DFT results

formula & case & functional & remark & result \\
\hline
gaseous CF2Cl2⁻ & doublet, much stretched, anion of: dichlorodifluoromethane & ωB97X-D3(BJ) & - & lowest Hirshfeld spin population on one Cl atom 0.13; highest Hirshfeld spin population on one Cl atom 0.29 \\
solution-phase equilibrium C$_2$H$_5$NO$_2$ + [Hf(OH)$_2$(H$_2$O)$_6$]²⁺ ⇌ [Hf(C$_2$H$_5$NO$_2$)(OH)$_2$(H$_2$O)$_3$]²⁺ + 3 H$_2$O (solvent: water) & ligand, in any protonation state: glycinate & ωB97M-V/C-PCM//B3LYP-D4 with no outer waters & not checked against measurements, and ωB97M-V/SMD's mean absolute error on binding constants is 8.1 log units & log10 of the equilibrium constant at 25 °C 13.2 \\
one Mo atom on a free-standing trigonal-prismatic (1H) WS$_2$ monolayer missing two adjacent S atoms from its upper face & where the adatom comes to rest after approaching the upper face & r2SCAN+rVV10 & this method missed its lab check & height above the sheet's mid-plane 1.92 Å \\
gas-phase reaction ZrCp2(OtBu)2 → ZrCp2(OtBu) + OtBu & - & a collision-limit estimate on r2SCAN-D4//PBE0-D3(BJ) & not checked against measurements & log10 of an upper bound on the high-pressure rate constant in s⁻¹ (200 °C) -21.2; log10 of an upper bound on the high-pressure rate constant in s⁻¹ (300 °C) -13.9; log10 of an upper bound on the high-pressure rate constant in s⁻¹ (400 °C) -8.7 \\
Ga$_2$O$_3$ in the amorphous state & O atom (bonded to 3 Ga at 1.83 to 2.00 Å), quenched, defect-free, sample ID 4 & r2SCAN & such values missed their lab check; a learned potential made the glass & quadrupole coupling C_Q of ¹⁷O 6.13 MHz; field-gradient asymmetry η 0.45 \\
aqueous Si-O scission with F⁻ as the etching species (Si(OSiH$_3$)$_3$-OH cluster for SiO$_2$) & 3 additional explicit water molecules, 1 M etchant, associative mechanism & DLPNO-CCSD(T)/CBS//B3LYP-D4 plus ωB97M-V/SMD solvation & this method missed its lab check & Gibbs energy of the reactant complex relative to the separated reactants (25 °C) 27.7 kJ/mol; Gibbs energy of the first transition state relative to the separated reactants (Si-F forms, 25 °C) 54.2 kJ/mol; Gibbs energy of the intermediate relative to the separated reactants (adduct, 25 °C) 32.4 kJ/mol; Gibbs energy of the second transition state relative to the separated reactants (Si-O breaks and H transfer, 25 °C) 98.0 kJ/mol; Gibbs energy of the product complex relative to the separated reactants (25 °C) 28.5 kJ/mol \\
Hf in place of one Al atom in the top plane of the Al-terminated Al3Ti(110) surface & - & rev-vdW-DF2 & - & height of Hf above the clean surface's top atoms 0.20 Å; displacement of Hf from the lattice site 0.20 Å; distance from Hf to the nearest Al 2.80 Å; distance from Hf to the nearest Ti 2.91 Å; Bader charge of Hf 0.34 e; largest displacement of a host atom 0.11 Å \\
otherwise H-passivated 4H-SiC(000$\bar{1}$) & reaction SiH3Cl(g) → SiH3* + Cl* (dissociative adsorption) at two neighbouring top atoms (bare C and bare C), 0.98 nm² surface cell & r2SCAN+rVV10 & its electronic state is in doubt & Bader charge of the reacting Si atom at the transition state 2.73 e; Bader charge of the reacting Cl atom at the transition state -0.79 e \\